r²SCAN gives lithium tetraselenophosphate (Li3PSe4) (space group Pmn2_1) an a-axis lattice constant of 8.185 Å, a unit-cell edge length b of 6.920 Å, a c of 6.550 Å, a crystallographic density Dx of 3.291 g/cm³, a mean distance to the closest neighbouring atom of 2.327 Å and a min. P–1NN distance of 2.209 Å.
r²SCAN gives TiNbMoGa (space group Cmm2) an a-axis lattice constant of 4.631 Å, a unit-cell edge length b of 4.632 Å, a c of 6.018 Å, a crystallographic density Dx of 7.884 g/cm³, a mean distance to the closest neighbouring atom of 2.744 Å and an average distance between Ti and its 14 nearest neighbours of 2.935 Å.
r²SCAN gives Ga3PdMg2 (space group Pmm2) an a-axis lattice constant of 3.150 Å, a unit-cell edge length b of 4.375 Å, a c of 7.555 Å, a crystallographic density Dx of 5.810 g/cm³ and a mean distance to the closest neighbouring atom of 2.624 Å.
r²SCAN gives beta-molybdenum digermanide (under uniaxial strain of +0.8% in the [001] direction) an a-axis lattice constant of 3.314 Å, a c of 8.256 Å, a crystallographic density Dx of 8.833 g/cm³, a mean distance to the closest neighbouring atom of 2.674 Å, a min. Ge–1NN distance of 2.664 Å and a d_max from Ge to its first coordination shell of 2.796 Å. Experiment gives unstrained MoGe2 (β, I4/mmm) a = 3.313, c = 8.195 Å (X-ray diffraction). Experiment gives unstrained MoGe2 (β, MoSi2 type, I4/mmm) a density of 8.91 g/cm³ (X-ray).